Simulation summary

At the DD-RSH-CAM level, N on Se's site in zinc-blende ZnSe (space group F-43m) (remark: this method missed its lab check) shows a highest stable charge of 0.00 e and a lowest stable charge of -1 e.

According to HSE06, Sb_Cd in hawleyite (CdS) (remark: a further charge may be stable) has a highest stable charge of 3 e and a lowest stable charge of 0.00 e.

At the r2SCAN+rVV10 with HSE06 band edges level, Ti_Al in AlSb (remark: this method missed its lab check) shows a highest stable charge of 1 e and a lowest stable charge of -1 e.

At the HSE06 level, Al_Zr in m-ZrO2 (remark: not checked against measurements) shows a highest stable charge of 1 e and a lowest stable charge of -1 e.

According to HSE06, interstitial Si in In3AlAs4 (space group P-43m) (an ordered alloy) (remark: a charge may not be stable; a lower state may be missing; the guest may have taken a host atom's site; this method missed its lab check) has a highest stable charge of 4 e.

According to DD-RSH-CAM, Fe_Si in α-quartz SiO2 (remark: the carriers may be the host's own; a charge may not be stable; this method missed its lab check) has a highest stable charge of 2 e.

At the HSE06 level, Al_i in zincblende SiC (remark: a lower state may be missing; a further charge may be stable; this method missed its lab check) shows a highest stable charge of 3 e and a lowest stable charge of 0.00 e.

According to HSE06, Cd_Ga in ordered Ga0.125Al0.875N (space group Cm) (ordered alloy) (remark: a lower state may be missing; a further charge may be stable; not checked against measurements) has a highest stable charge of 1 e and a lowest stable charge of -1 e.

At the r2SCAN with HSE06 band edges level, Ti_i in AlN (remark: a lower state may be missing) shows a highest stable charge of 4 e and a lowest stable charge of 0.00 e.

According to r2SCAN with HSE06 band edges, interstitial K in anatase TiO2 (space group I41/amd) (remark: a lower state may be missing) has a highest stable charge of 1 e and a lowest stable charge of 0.00 e.

According to HSE06, interstitial P in HfO2 (space group Pca21) (remark: a lower state may be missing; this method missed its lab check) has a highest stable charge of 5 e and a lowest stable charge of -3 e.

According to DD-RSH-CAM, Hf_Mo in hexagonal MoTe2 has a highest stable charge of 0.00 e and a lowest stable charge of -2 e.

According to DD-RSH-CAM, Hf_Ca in fluorite CaF2 (remark: a further charge may be stable) has a highest stable charge of 2 e and a lowest stable charge of -3 e.

At the r2SCAN with HSE06 band edges level, Zn_Si in zincblende Ge0.5Si0.5 (remark: a further charge may be stable) shows a highest stable charge of 0.00 e and a lowest stable charge of -2 e.

According to r2SCAN with HSE06 band edges, P_In in ordered In0.125Al0.875N (space group Cm) (ordered alloy) (remark: a further charge may be stable) has a highest stable charge of 2 e and a lowest stable charge of 0.00 e.

According to DD-RSH-CAM, Si_i in InP (remark: a lower state may be missing; a charge may not be stable; the guest may have taken a host atom's site; a further charge may be stable; this method missed its lab check) has a highest stable charge of 4 e.